[r²SCAN] orthorhombic neodymium oxytungstate in P212121: isochoric specific heat at 298 K = 0.307 J/(g K)
[r²SCAN] cubic Ca3Ir4Ge4 in I-43m: plasma energy = 2.1 eV, root mean square Fermi speed = 0.21 ×10⁶ m/s, coupling weighted logarithmic mean phonon energy = 13 meV, coupling weighted root mean square phonon energy = 17 meV, lambda times mean square phonon energy = 230 meV², phonon energy below which half of lambda lies = 15 meV
[r2SCAN+rVV10] tetragonal MgHgZn2Se4 in I-42m: rms displacement along one axis at 298 K (Mg) = 0.122 Å, rms displacement along one axis at 298 K (Hg) = 0.155 Å, rms displacement along one axis at 298 K (Zn) = 0.124 Å, rms displacement along one axis at 298 K (Se) = 0.111 Å
[r2SCAN + SOC] orthorhombic Tl2PdSe2 in Pbam (remark: The undoped crystal's own electrons and holes change the coefficient by 10 μV/K or more up to 10²⁰ per cm³ at 300 K, up to 10²⁰ at 600 K and up to 10²¹ at 900 K, and the second set's often at heavier doping and lower temperature too. Those values, of which some even have their sign reversed, hang on the overlap, and on giving electrons and holes the same relaxation time. r2SCAN can close a real gap. HSE06 gives these bands a gap of 0.11 eV): undoped Seebeck coefficient (c, 300 K) = -79 μV/K, undoped Seebeck coefficient (c, 600 K) = -106 μV/K, undoped Seebeck coefficient (c, 900 K) = -94 μV/K
[HSE06 + SOC] tetragonal Ba2HfTe2S2 in I4/mmm, free holes: Seebeck coefficient at 900 K (doping 1e+18 per cm³) = 9 μV/K, Seebeck coefficient at 900 K (doping 1e+19 per cm³) = 333 μV/K, Seebeck coefficient at 900 K (doping 1e+20 per cm³) = 200 μV/K, Seebeck coefficient at 900 K (doping 1e+21 per cm³) = 84 μV/K
[r2SCAN + SOC] TlCl2 in I41/a, electrons: Seebeck coefficient at 300 K (doping 1e+18 per cm³) = -643 μV/K, Seebeck coefficient at 300 K (doping 1e+19 per cm³) = -445 μV/K, Seebeck coefficient at 300 K (doping 1e+20 per cm³) = -252 μV/K, Seebeck coefficient at 300 K (doping 1e+21 per cm³) = -86 μV/K
[r2SCAN+rVV10] luzonite-type In0.25Ga0.75As: mean linear thermal expansion at 300 K = 6.1 ppm/K, mean linear thermal expansion from 300 to 1000 K = 6.6 ppm/K, fully quasi harmonic thermal expansion at 300 K = 6.3 ppm/K, mean Gruneisen parameter at 300 K = 0.78, thermal pressure at 300 K = 1.3 MPa/K, zero point swelling = 0.35 % of volume
[r2SCAN+rVV10 and r2SCAN] orthorhombic Sr2GeSe2S2 in Ama2: elastic constant (C44) = 21.8 GPa, elastic constant (C55) = 24.5 GPa, elastic constant (C66) = 21.3 GPa
[r2SCAN+rVV10] AgAlTeS in I212121: volume = 25.2 Å³/atom
[r²SCAN] tetragonal Ga2MoO6 in P42/mnm: strongest infrared line = 268 cm-1, strongest infrared line's intensity = 4477 km/mol, total infrared intensity = 14302 km/mol, highest polar longitudinal frequency = 786 cm-1
[r²SCAN] trigonal ordered Cd0.2Zn0.8S in P3m1 (remark: signs depend on the cell's orientation): piezoelectric strain coefficient (d15) = -6.1 pC/N, piezoelectric strain coefficient (d22) = 1.3 pC/N, piezoelectric strain coefficient (d31) = -1.5 pC/N, piezoelectric strain coefficient (d33) = 2.3 pC/N
[r²SCAN] orthorhombic Sr5(BO3)3Br in C2221: strongest Raman line = 915 cm-1, strongest Raman line percent of area = 19, strongest Raman line efficiency = 16 ×10⁻⁹ per cm per sr, total Raman efficiency = 85 ×10⁻⁹ per cm per sr, mean electronic permittivity = 3.00
[r2SCAN+rVV10] monoclinic ordered Mg0.5Hg0.5Se in Cm, temperature: 300 K: median speed (heat carriers along the best direction) = 1.8 km/s, median lifetime (heat carriers along the best direction) = 4.1 ps
[r²SCAN] ScF3 in P6/mmm: strongest infrared line = 433 cm-1, strongest infrared line's intensity = 610 km/mol, total infrared intensity = 2061 km/mol, highest polar longitudinal frequency = 664 cm-1
[r²SCAN] orthorhombic ordered Ba1.5Ca0.5Sn in Ibam: highest polar longitudinal frequency = 170 cm-1
[r²SCAN] cubic Y3ScO6 in Ia-3: isochoric specific heat at 298 K = 0.487 J/(g K)